First-principles data

KLiFeBr₄ (I4̄, No. 82) was studied in r2SCAN+U+rVV10, where its computed band-gap energy equals 2.8 eV.

BaBiO(BO₃) (Pnma, No. 62) was studied in DFT-HSE06, where its computed band-gap energy equals 5.0 eV.

KLi2VCl6 (R-3) was studied in DFT-HSE06, where its computed band-gap energy equals 3.0 eV.

Within DFT-HSE06, Mg2Al2Se4S (P-3m1) is found to have a computed band-gap energy of 2.4 eV.